First-principles data

With mTASK, we obtain for chalcopyrite zinc germanium arsenide a calculated widest gap in the density of states around EF of 1.098 eV and a calculated ε(lowest unoccupied) − ε(highest occupied) of 1.098 eV. In experiments on it, the band gap is 1.15 eV (chalcopyrite, at Γ). Calculations on trigonal AgCu3Al6 (P3m1, no. 156) with r2SCAN yield a unit-cell parameter a of 4.160 Å and a unit-cell parameter c of 10.21 Å. Calculations on the (110) surface of Al2AsBi (I-42d) (10.6 Å film) with HSE12+SOC yield a calculated minimum direct band gap of 1.429 eV. With HSE06, we obtain for a C_P center in tetragonal Hg2GeSiP4 (I-4, no. 82) (1/20 substitution) a calculated ε(lowest unoccupied) − ε(highest occupied) of 0.000 eV. Calculations on a neutral V_Ge center in rhombohedral Mn2Ni3Ge (R-3m, no. 166) (24-atom host supercell) with r2SCAN yield a DOS near EF (about ±0.4 eV) of 0.623 states/eV per atom, a spin polarization P close to the Fermi level of -31.39 %, a total spin magnetic moment of the cell of 37.17 μ_B and a maximum site-projected spin moment of 4.079 μ_B. Calculations on the (110) surface of Ba5Ca (P4/mmm) (10.3 Å film) with r2SCAN+SOC (remark: doubtful: it includes the strain energy of another functional's geometry) yield a surface formation energy of 0.4 J m-2. Calculations on a Se_P center in orthorhombic Mg2PN3 (Cmc21, no. 36) (1/6 substitution) with PET-OMat-S (machine-learned potential) yield a ΔE_sub of 6.1 eV. With r2SCAN, we obtain for the (100) surface of In2GaPSb2 (I-4m2) (8.7 Å film) an IP of 4.8 eV.